- CrTe5 [Cmcm]: r2SCAN (remark: doubtful: it includes the strain energy of another functional's geometry) formation energy -0.02 eV/atom
- orthorhombic Ir4CuPd3 [No. 42]: PET-OMat-S (machine-learned potential) formation energy 0.09 eV/atom
- monoclinic CoV3P4 [No. 6]: HSE06 formation energy -0.75 eV/atom
- Mo2Ge [P-31m]: LDA (remark: doubtful: it includes the strain energy of another functional's geometry) formation energy 0.41 eV/atom
- hexagonal CoWSb2 [No. 194]: PBEsol formation energy 0.22 eV/atom
- orthorhombic ZnSiN2 [Pna21]: PBEsol formation energy -0.93 eV/atom
- Ta2Sn3S6Se4 [P3m1]: rev-vdW-DF2 formation energy -0.62 eV/atom
- trigonal RbCuGeF6 [No. 149]: BEEF-vdW formation energy -2.35 eV/atom